Computed values

## CuCNSe (P63mc)
HSE06 results
computed smallest direct gap: 3.142 eV
median energy of the optical transitions: 6.686 eV

## Ni<sub>2</sub>AuSn<sub>4</sub> (R-3m), under 16 GPa pressure
PBEsol results
volume: 17.3 Å³ per atom

## BTe (P-3m1)
HSE06+BSE results
median energy of the optical transitions: 4.662 eV

## Cu<sub>2</sub>CoGaSe<sub>4</sub> (Fmm2), uud state
vdW-DF2 results
density of states within about 0.4 eV of the Fermi level: 0.509 states/eV per atom
spin polarisation near the Fermi level: 4.41 %
largest spin moment on one atom: 1.727 μB
energy relative to the parallel start: 16.66 meV per Co atom

## Ta<sub>4</sub>V<sub>5</sub> (I4/mmm)
r2SCAN results
lattice constant a: 9.453 Å
lattice constant c: 3.116 Å
density: 11.67 g/cm³
mean distance to the nearest neighbour: 2.638 Å

## CaAuBi (P63/mmc)
BEEF-vdW results
energy of formation: -0.60 eV per atom

## Pb<sub>2</sub>ScBiO<sub>6</sub> (R-3)
TPSS results
energy of formation: -1.69 eV per atom

## CuCr<sub>2</sub>Te<sub>4</sub> (Fd-3m), AFM ↑↑↓↓
HSE12s results
computed band gap: 0.00 eV

## SrCaMg<sub>2</sub>Zn<sub>2</sub>Ge<sub>4</sub> (C222), -2% [001] uniaxial strain
r2SCAN results
energy relative to the unstrained cell: 2.191 meV/atom
uniaxial stress, positive in tension: -1.569 GPa

## InPbSb (P63mc), +3% biaxial strain in the (0001) plane, other dimensions held
PBEsol results
remark: doubtful
density of states within about 0.2 eV of the Fermi level: 0.427 states/eV per atom

## La<sub>4</sub>CuIn<sub>3</sub> (P4/mmm)
PBEsol results
volume: 27.6 Å³ per atom

## SbS<sub>2</sub> (C2/m)
rev-vdW-DF2 results
volume: 23.4 Å³ per atom

## CdGe2Br6 (C2/m)
rev-vdW-DF2 results
hole mass (harmonic mean over directions): 1.106 m_e
median energy of the optical transitions: 4.974 eV

## SrCaBi4O8 (Cm)
r2SCAN results
remark: doubtful
hole mass (harmonic mean over directions): 1.835 m_e

## Sr<sub>2</sub>Fe<sub>2</sub>BiPN (Cm)
PBEsol results
volume: 19.4 Å³ per atom

## indium niobate (InNbO<sub>4</sub>) (P-1)
PBEsol results
energy of formation: -2.26 eV per atom

## SnSbAs2 (R3m)
RPA@r2SCAN results
remark: doubtful: it includes the strain energy of another functional's geometry
energy of formation: 0.10 eV per atom

## Pd<sub>9</sub>NiAg<sub>2</sub> (P4/mmm), -3% biaxial strain parallel to (001), zero out-of-plane strain
PBEsol+SOC results
remark: doubtful: the k-mesh, or the interpolation on it, may be too coarse
net moment: 0.11 μB per atom

## CrGa3 (I4/mmm)
r2SCAN results
remark: not the ground state
volume: 14.8 Å³ per atom

## Ta2W3Ge (Cmmm)
PET-OMAD-S (machine-learned potential) results
energy of formation: 0.07 eV per atom

## Cd<sub>3</sub>HgS<sub>2</sub>Te<sub>2</sub> (Pmm2)
Stillinger-Weber (force field) results
remark: without LO-TO splitting
top optical phonon: 365 cm⁻¹

## CdSbO<sub>2</sub>F (P2<sub>1</sub>/m), +2% [010] uniaxial strain, lateral dimensions fixed
SevenNet-l3i5+D3(BJ) (machine-learned potential) results
energy relative to the unstrained cell: 2.552 meV/atom
uniaxial stress, positive in tension: 2.558 GPa

## TaMoW6 (Cmmm)
PBEsol results
energy of formation: -0.06 eV per atom

## WSBr4 (P-1), on the lattice of WSCl4
r2SCAN+rVV10 results
computed band gap: 1.19 eV